{"compound": "Sr6YRh(BO3)6", "space_group": "R-3", "system": "conduction-band electrons", "method": "r2SCAN+SOC", "remark": "The electrons are so heavy that they may hop rather than move in bands, which the calculation assumes", "Seebeck coefficient at 900 K and a carrier concentration of 1e+18 cm⁻³ [μV/K]": -790, "Seebeck coefficient at 900 K and a carrier concentration of 1e+19 cm⁻³ [μV/K]": -591, "Seebeck coefficient at 900 K and a carrier concentration of 1e+20 cm⁻³ [μV/K]": -392, "Seebeck coefficient at 900 K and a carrier concentration of 1e+21 cm⁻³ [μV/K]": -186}
{"compound": "RbY2CuS4", "space_group": "Cmcm", "system": "hole-type charge carriers", "method": "r2SCAN+SOC", "remark": "The undoped crystal's own electrons and holes change the coefficient by 10 μV/K or more up to 10¹⁸ per cm³ at 900 K, and the second set's often at heavier doping and lower temperature too. Those values hang on the gap, and on giving electrons and holes the same relaxation time. r2SCAN usually makes a gap too narrow. HSE06 gives these bands a gap of 1.98 eV", "Seebeck coefficient at 900 K and a carrier concentration of 1e+18 cm⁻³ [μV/K]": 698, "Seebeck coefficient at 900 K and a carrier concentration of 1e+19 cm⁻³ [μV/K]": 566, "Seebeck coefficient at 900 K and a carrier concentration of 1e+20 cm⁻³ [μV/K]": 371, "Seebeck coefficient at 900 K and a carrier concentration of 1e+21 cm⁻³ [μV/K]": 192}